{"compound": "(C2H6)(CH4)(HCl)2(PCl2F)", "space_group": "P1", "method": "hybrid DFT (HSE06)", "theoretical least direct gap [eV]": 6.06}
{"compound": "AlFeN₂", "space_group": "P-4m2", "method": "hybrid DFT (HSE06)", "theoretical least direct gap [eV]": 2.53}